{"compound": "α-cristobalite SiO2(101) with 4.9 single silanols per nm²", "system": "band of the umbrella of CH3 bonded to Si (3 modes per cell) at the reacting site before the step O-SiMe3* + AlMe2(OiPr) → O-AlMe(OiPr)* + SiMe4 (earlier: SiMe3(NMe2) binds at O-H and loses NMe2 as HNMe2), 1.6 nm² cell", "method": "DFT-PBEsol", "remark": "such values missed their lab check in r2SCAN+rVV10", "ω_harm (intensity-weighted mean) [cm⁻¹]": 1216}